Q: What does PBE0-D3(BJ)//ωB97X-D3(BJ) give for the gas-phase dissociative ionization e⁻ + RhCp(CO)(NMe3) → RhCp(CO) + NMe3⁺ + 2 e⁻ (remark: not checked against measurements; a ground state's spin is unsure)?
A: The minimum energy thermochemically required for the reaction at 0 K is 8.97 eV.

Task: estimate the B2GP-PLYP-D3(BJ)//ωB97X-D3(BJ) result for the gas-phase dissociative ionization e⁻ + Al(vinyl)3 → Al(vinyl)2⁺ + C2H3 + 2 e⁻ (remark: not checked against measurements).
Answer: minimum energy thermochemically required for the reaction at 0 K 10.14 eV

Q: What does CCSD(T)//ωB97X-D3(BJ) give for gas-phase dissociative attachment (e + Ir(OAc) → OAc + Ir⁻) (remark: not checked against measurements; a ground state's spin is unsure)?
A: The minimum energy thermochemically required for the reaction at 0 K is 1.54 eV.

Task: estimate the PBE0-D3(BJ)//ωB97X-D3(BJ) result for the gas-phase dissociative ionization e⁻ + TiF3(NMe2) → TiF3⁺ + NMe2 + 2 e⁻ (remark: not checked against measurements).
Answer: minimum energy thermochemically required for the reaction at 0 K 12.44 eV

Q: What does r2SCAN-D4//ωB97X-D3(BJ) give for the gas-phase dissociative ionization e⁻ + SiMe2F(NHSiMe3) → SiMeF(NHSiMe3)⁺ + CH3 + 2 e⁻ (remark: not checked against measurements)?
A: The minimum energy thermochemically required for the reaction at 0 K is 9.82 eV.

Task: estimate the ωB97M-V//ωB97X-D3(BJ) result for the gas-phase ion-pair formation e⁻ + SnMe(SiH3) → SnMe⁺ + SiH3⁻ + e⁻ (remark: not checked against measurements).
Answer: minimum energy thermochemically required for the reaction at 0 K 7.48 eV

Task: estimate the PBE0-D3(BJ)//ωB97X-D3(BJ) result for electron-impact ion-pair formation from gas-phase MoSCl$_4$ giving MoCl$_4$⁺ and S⁻ (remark: not checked against measurements).
Answer: minimum energy thermochemically required for the reaction at 0 K 9.44 eV

Task: estimate the CCSD(T)//ωB97X-D3(BJ) result for the gas-phase dissociative electron attachment e⁻ + AlCpCl2 → AlCpCl⁻ (rearranged) + Cl (remark: not checked against measurements).
Answer: minimum energy thermochemically required for the reaction at 0 K 2.97 eV